A tin-for-gallium substitution (next to 1 Ga and 3 Te) in a sheet of ordered GaTe$_{0.5}$S$_{0.5}$ (substitution level 1/18) was studied in r²SCAN, where its lattice constant a equals 3.880 Å, its vertical distance between the top and bottom atoms equals 4.897 Å, its average of the 4 shortest interatomic distances from the doping site equals 2.786 Å and its relative change in area per atom equals 1.341 %.
Within r²SCAN, a cobalt-for-nickel substitution in Na$_2$NiO$_2$ (Cmc2$_1$) (substitution level 1/6) is found to have a lattice constant a of 2.829 Å, a b lattice parameter of 10.09 Å, a c-axis lattice parameter of 8.261 Å, an average of the 4 shortest interatomic distances from the doping site of 1.955 Å and a relative change in mean atomic volume of 1.343 %.
A (100) slab of Rb$_2$NbO$_3$F (approximately 10 Å thick) was studied in GGA-PBEsol, where its lattice constant a equals 3.987 Å, its b lattice parameter equals 14.41 Å, its mean nearest-neighbor separation equals 2.191 Å and its vertical distance between the top and bottom atoms equals 8.402 Å.
Within GGA-PBEsol, V$_2$FeGa (Ama2) is found to have a lattice constant a of 4.553 Å, a b lattice parameter of 6.558 Å, a c-axis lattice parameter of 6.518 Å, a crystallographic density D$_x$ of 7.762 g/cm^3, a mean nearest-neighbor separation of 2.337 Å and a minimum distance between any two atoms of 2.268 Å.